Calculated properties

clean GaAs(001)-β2(2×4), reaction Ga(CH3)3(g) → Ga(CH3)2* + CH3* (dissociative adsorption; Ga(CH3)2 goes to the As atom and CH3 to the Ga atom) at a threefold atom at the trench's edge and the dimer atom that it bears (bare Ga and bare As), 2.55 nm² cell | r²SCAN+rVV10 | length of the new Ga-As bond in the product 2.49 Å | length of the new C-Ga bond in the product 1.96 Å